{"compound": "monoclinic KNaTiO3", "space_group": "C2/c", "system": "calculated at 600 K", "method": "r²SCAN", "third-order force as a percentage of the second-order force for classical thermal displacements": 24, "% of heat-carrying phonon scattering from 4ph processes": 25, "coherences' conductivity κC as a percentage of total lattice thermal conductivity": 25}
{"compound": "rhombohedral PbSnTe2", "space_group": "R-3m", "system": "electrons as charge carriers", "method": "r2SCAN+SOC", "remark": "The undoped crystal's own electrons and holes change the coefficient by 10 μV/K or more up to 10¹⁸ per cm³ at 300 K, up to 10¹⁹ at 600 K and up to 10²⁰ at 900 K, and the second set's often at heavier doping and lower temperature too. Those values, of which some even have their sign reversed, hang on the gap, and on giving electrons and holes the same relaxation time. r2SCAN usually makes a gap too narrow. HSE06 gives these bands a gap of 0.06 eV", "maximum PF/τ at 300 K with a Seebeck coefficient of at least 100 μV/K in magnitude [×10¹⁰ W/(m K² s)]": 4.2, "maximum PF/τ at 600 K with a Seebeck coefficient of at least 100 μV/K in magnitude [×10¹⁰ W/(m K² s)]": 46}